Pd4W3HfSi4 (Pm, #6); r²SCAN (remark: doubtful: the cell and its end members may not have kept one structure); ΔH_mix relative to WPdSi (Pnma) and HfPdSi (Pnma) -9.370 meV atom⁻¹